At the GFN1-xTB (tight binding) level, InGa3N3As (space group Cm) (+1% biaxial strain in the (010) plane) shows an elastic strain energy of 1.576 meV/atom and a mean in-plane stress (negative in compression) of 1.512 GPa.

At the HSE level, La3ScS4 (space group Pm-3m, #221) shows a calculated electronic band gap of 0.00 eV.

According to HSE, CdMg2S3 (space group P3m1, #156) has a calculated electronic band gap of 3.19 eV.

According to r²SCAN, Cs2KRbAg2Sb2 (space group Pm, #6) has a volume per atom of 39.6 Å³/atom.

At the PET-MAD-S 1.6 (machine-learned potential) level, MgCdTeS (space group Pm, #6) (shear strain of +1.8% between the [001] and [010] directions) shows a lowest zone-center optical phonon frequency (negative if imaginary) of 27.58 cm⁻¹.

At the SevenNet-0 (machine-learned potential) level, Mn2HfGeN4 (space group Cm, #8) (remark: not the ground state; without LO-TO splitting) shows a highest phonon wavenumber at q = 0 (without LO–TO splitting) of 699 cm⁻¹.

At the r²SCAN level, TiPt2Ge3 (space group Pm, #6) (remark: doubtful: two programs disagree under PBEsol) shows an a-axis lattice constant of 4.930 Å and a lattice constant c of 5.964 Å.

According to r²SCAN, Ti2NbN3 (space group Immm, #71) has a D(E) averaged from about 0.2 eV below to about 0.2 eV above E_F of 0.405 states/eV per atom, an orientationally averaged unscreened plasma frequency of 7.444 eV and a ⟨ρλ⟩ (orientational average) of 6.498 10⁻¹⁶ Ω m².

According to r²SCAN, Ta2NbRu (space group Fm-3m, #225) has a D(E) averaged from about 0.2 eV below to about 0.2 eV above E_F of 0.618 states/eV per atom, a mean Fermi speed of 5.075 10⁵ m/s, an orientationally averaged unscreened plasma frequency of 5.815 eV and a ⟨ρλ⟩ (orientational average) of 9.530 10⁻¹⁶ Ω m².

At the rVV10 level, Zr3TeS3Se2 (space group Cm, #8) shows a formation energy per atom of -1.42 eV/atom.

According to SevenNet-0 (machine-learned potential), CsCl-type RhIn (under biaxial strain of -1% in the (001) plane) has a lowest zone-center optical phonon frequency (negative if imaginary) of 148.7 cm⁻¹.

According to HSE03, TaAgAl (space group I4mm, #107) has a calculated electronic band gap of 0.00 eV.

According to GGA-PBEsol, GaAlNAs (space group R3m, #160) has a lowest zone-center optical phonon frequency (negative if imaginary) of 51.58 cm⁻¹.

At the HSE level, Na7LiS4 (space group Pm, #6) shows a frequency of the highest optical mode at Γ in the computed cell of 317.2 cm⁻¹ and an excess enthalpy over a mechanical mixture of Pnma Li2S and Pnma Na2S of 0.342 meV/atom.

At the r²SCAN level, NiZnGa (space group Pmmm, #47) shows a formation energy per atom of -0.28 eV/atom.

According to SCAN, AlB2-type vanadium diboride has a D(E) averaged from about 0.4 eV below to about 0.4 eV above E_F of 0.373 states/eV per atom.

At the r²SCAN level, Ti8FeRuPd2 (space group I4/mmm, #139) shows a volume per atom of 15.2 Å³/atom.

At the mBEEF level, GeSi2N4 (space group Fd-3m, #227) (at a pressure of 7.5 GPa) shows a volume per atom of 8.5 Å³/atom.

According to HSE, Ca2HgNSb (space group P4/mmm) has an elastic constant C33 of 106.6 GPa, an elastic constant C44 of 44.39 GPa, a Poisson's ratio (Voigt–Reuss–Hill average) of 0.263, an isotropic aggregate V_P of 4.243 km/s, a S-wave velocity of the polycrystalline material of 2.406 km/s and a θ_D from elastic constants of 285.2 K.

According to GGA-PBEsol, Cs2ScGaTe4 (space group C2, #5) has a S-wave velocity of the polycrystalline material of 1.137 km/s and a θ_D from elastic constants of 109.9 K.

According to PET-MAD-S 1.6 (machine-learned potential), Mg2Sc2Ag3 (space group R-3m, #166) has a Voigt–Reuss–Hill shear modulus of 13.19 GPa, a Hill Young's modulus E_H of 36.68 GPa, an elastic constant C11 of 93.35 GPa, an elastic constant C12 of 74.21 GPa, an elastic constant C13 of 30.82 GPa and an elastic constant C33 of 68.51 GPa.

At the GGA-PBEsol level, Ga2SSe2 (space group I41md, #109) (remark: without LO-TO splitting) shows a highest phonon wavenumber at q = 0 (without LO–TO splitting) of 375 cm⁻¹.

According to PET-MAD-S 1.6 (machine-learned potential), AgCu2SiS4 (space group I-42m, #121) has a compression modulus of 74 GPa.

According to GGA-PBEsol, Cd3MgSeTe3 (space group R3m, #160) has an elastic constant C13 of 29.11 GPa, an elastic constant C33 of 67.55 GPa, an elastic constant C44 of 12.03 GPa, a Poisson's ratio (Voigt–Reuss–Hill average) of 0.352, an isotropic aggregate V_P of 3.375 km/s and a S-wave velocity of the polycrystalline material of 1.613 km/s.

According to HSE, In3GaP3As (space group Pm, #6) (at a pressure of 6 GPa) has a lowest zone-center optical phonon frequency (negative if imaginary) of 52.81 cm⁻¹.

At the rVV10 level, W2Ta2S7Se (space group P3m1, #156) (remark: without LO-TO splitting) shows a highest phonon wavenumber at q = 0 (without LO–TO splitting) of 397 cm⁻¹.

At the MACE-MPA-0 (machine-learned potential) level, CsNaZnO2 (space group C2/c, #15) shows a formation energy per atom of -1.43 eV/atom.

According to GGA-PBEsol, Al3GaAs2Sb2 (space group C2, #5) has a hole effective mass (harmonic mean over directions) of 0.183 m_e, a Voigt–Reuss–Hill shear modulus of 34.23 GPa, a Hill Young's modulus E_H of 86.63 GPa, a frequency of the highest optical mode at Γ in the computed cell of 350.5 cm⁻¹, an excess enthalpy over a mechanical mixture of I-42d Al2AsSb and I-42d Ga2AsSb of 2.960 meV/atom and a Poisson's ratio (Voigt–Reuss–Hill average) of 0.265.

According to GGA-PBEsol, LaYV2O8 (space group I-4, #82) has an average electron effective mass of 1.99 m_e.

According to GGA-PBEsol, Cd2SeTe (space group R3m, #160) (uniaxially strained by -2% along [0001]) has a calculated E_g (direct) of 0.201 eV.

According to GGA-PBEsol, Cs6Br5Cl (space group P-62m, #189) has an average electron effective mass of 0.37 m_e.

At the LDA level, Mg5HgSe4Te2 (space group P3m1, #156) (remark: doubtful: it includes the strain energy of another functional's geometry) shows a formation energy per atom of -0.92 eV/atom.